| Formula | Space group | Method | Remark | Calculated Eg [eV] | lab value |
|---|---|---|---|---|---|
| Fe4As5O13 | P-1 | HSE06 hybrid DFT | - | 1.6 | - |
| lanthanum molybdenum oxide (LaMo2O6) | P21, no. 4 | HSE06 hybrid DFT | - | 1.8 | - |
| ilmenite NaBiO3 | R-3 | HSE06 hybrid DFT | - | 2.6 | band gap 2.6 eV |
| Au5As3 | Amm2 | r2SCAN meta-GGA | - | 0.0 | - |
| SrMg5Ge2 | Immm | r2SCAN meta-GGA | - | 0.0 | - |
| CaCu2F12 | P-4m2 | HSE06 hybrid DFT | - | 2.1 | - |
| La4N2S3 | C2/c, no. 15 | HSE06 hybrid DFT | - | 2.6 | - |
| yttrium rhodium germanide (Y3RhGe2) | Pnma, no. 62 | HSE06 hybrid DFT | - | 0.0 | - |
| copper gallium chromium selenide (CuGaCrSe4) | P4122, no. 91 | HSE06 hybrid DFT | - | 0.0 | - |
| bismuth indium oxide (BiInO3) | C2/c, no. 15 | HSE06 hybrid DFT | - | 4.2 | - |
| Hf2ON2 | P1, no. 1 | HSE06 hybrid DFT | - | 3.0 | - |
| strontium aluminum americium oxide (SrAlAmO4) | I4mm, no. 107 | r2SCAN meta-GGA | - | 0.4 | - |
| lithium barium technetium nitride (Li3BaTcN3) | R-3, no. 148 | HSE06 hybrid DFT | - | 1.3 | - |
| Ba-Ga compound Ba5Ga3 | I4/mcm, no. 140 | r2SCAN meta-GGA | - | 0.0 | - |
| gold gallium telluride (AuGaTe2) | I-42d, no. 122 | HSE06 hybrid DFT | - | 0.3 | - |
| KMgNpCl6 | P-31c | r²SCAN+U | - | 2.9 | - |
| sodium strontium copper sulfide (NaSrCuS2) | P2/c, no. 13 | HSE06 hybrid DFT | - | 3.4 | - |
| Cs2HfCl2F4 | C2/m, no. 12 | HSE06 hybrid DFT | - | 7.3 | - |
| strontium indium germanide (SrIn2Ge2) | P-3m1, no. 164 | HSE06 hybrid DFT | - | 0.0 | - |
| neodymium telluride (Nd2Te3) | Pnma, no. 62 | HSE06 hybrid DFT | 4f levels left out | 0.4 | Nd2Te3 (Th3P4 type, I-43d): band gap 0.6 eV |
| ThVO4F | C2/m | HSE06 hybrid DFT | - | 4.7 | - |
| barytocalcite BaCa(CO3)2 | - | GW (G0W0 from r²SCAN) | - | 8.3 | - |
| bismuth aluminum osmium oxide (BiAlOsO6) | P312, no. 149 | r2SCAN meta-GGA | - | 0.0 | - |
| Ag2IBr | I-42d | HSE06 hybrid DFT | - | 2.4 | - |
| rubidium sodium protactinium sulfide (RbNa3Pa4S12) | Im-3, no. 204 | HSE06 hybrid DFT | - | 2.7 | - |
| Ni-Rh-Ir compound Ni2Rh2Ir | R-3m, no. 166 | r2SCAN meta-GGA | - | 0.0 | - |
| Cs2PbCl3F | Immm, no. 71 | HSE06 hybrid DFT | - | 3.7 | - |
| lanthanum yttrium scandium sulfide (La4Y3ScS8) | R-3m, no. 166 | HSE06 hybrid DFT | - | 0.0 | - |
| rubidium barium cadmium phosphide (Rb2BaCdP2) | Pmc21, no. 26 | HSE06 hybrid DFT | - | 0.8 | - |
| barium strontium zirconium oxide (BaSrZr2O6) | P4/mmm, no. 123 | HSE06 hybrid DFT | - | 4.8 | - |
| MoSiP3O11 | R-3c, no. 167 | HSE06 hybrid DFT | - | 4.4 | - |
| strontium chromium manganese phosphide (SrCrMnP2) | I-4m2, no. 119 | HSE06 hybrid DFT | - | 0.0 | - |